Computed values

| Formula | Symmetry | Case | Functional | Remark | Result |
|---|---|---|---|---|---|
| orthorhombic RbNaTa₂O₆ | No. 38 | using the KNaTa₂O₆ cell parameters | r2SCAN+rVV10 | - | calculated band gap E_g 2.66 eV |
| ε1-tricopper germanide | No. 59 | - | PET-MAD-S 1.6 (machine-learned potential) | - | E_f 0.02 eV/atom |
| rhombohedral manganic chloride | No. 148 | - | SOGGA | - | magnetic moment per atom 1.00 μB/atom |
| Fe8Rh3Pt2Ni3 | Amm2 | - | DFT-r2SCAN | doubtful: it relaxed to a cell whose proportions differ from the given one's by over 8% | E_f -0.16 eV/atom |